{"compound": "HfV2SiC4", "space_group": "P3m1", "method": "PET-OMAD-S (machine-learned potential)", "min. optical phonon freq. at Γ (imag. as negative) [1/cm]": 85.99}
{"compound": "lutetium scandium gold oxide (Lu2ScAuO6)", "space_group": "P-1", "method": "r²SCAN", "directional harmonic mean hole mass ⟨1/mh*⟩⁻¹ [m0]": 1.739}
{"compound": "Ir-Pt-Ni-Ga compound IrPtNiGa", "space_group": "P4/nmm", "method": "PBEsol+SOC", "net spin moment [μB per atom]": 0.18}
{"compound": "pentacopper silicide", "space_group": "C2/m", "method": "OFR2", "remark": "doubtful: it includes the strain energy of another functional's geometry", "formation energy from the elements [eV/atom]": -0.04}